Calculated properties

Crystal; Method; Remark; Hopping diffusion barrier in the easiest direction [eV]
Pt monomer on Rh(111); GGA-PBEsol; the same calculation in r2SCAN+rVV10 missed its lab check on barriers; 0.191
isolated Ti adatom on Mo(110) under 1.5% biaxial tensile strain; r2SCAN+rVV10; not checked against measurements; 0.370